Computed values

compound	system	theory	E_vac − E_F [eV]
Ca4LaSe5	(001) film, about 15 Å thick ({100} on the underlying cubic axes)	PBEsol+D3(BJ)	2.8